Computed values

According to r²SCAN+rVV10, As2NaSn2 (R-3m) has a smallest principal value of ħω_p of 1.96 eV, a flat-surface absorptance averaged over the solar spectrum of 59 %, a plasmonic figure of merit −ε′/ε″ at 1550 nm of 0.00, a reflectance at 1550 nm of 31 %, a T_vis (daylight, 10 nm thick film) of 30 % and a difference in %R between polarizations (λ = 1550 nm) of 2 points.